First-principles data

1. FeIr8 intermetallic [I4/mmm]: r²SCAN+DMFT at 600 K with a fixed double counting (remark: with mostly assumed scattering) paramagnet's electronic thermal conductivity at 600 K by DMFT 140.5 W/(m K)
2. ruthenium iridium oxide (Ru3IrO8) [Immm]: r²SCAN+DMFT at 600 K (remark: with mostly assumed scattering) paramagnet's electronic thermal conductivity at 600 K by DMFT 19.6 W/(m K)